Calculated properties

* PdNiGeSi (Pm), at 6 GPa: r²SCAN electronic DOS in a window of about ±0.4 eV centered on the Fermi energy 0.258 states/eV per atom
* Sr2ScTaO6 (C2/m): PBE cell volume per atom 13 A^3/atom
* monoclinic Hg<sub>2</sub>Zn<sub>2</sub>STe<sub>3</sub> (Pm): PBEsol heat of formation -0.3 eV/atom
* orthorhombic WMo<sub>3</sub>Te<sub>8</sub> (Pmm2), biaxially strained by -1% in the (010) plane: LDA computed E<sub>g</sub> (direct) 0.810 eV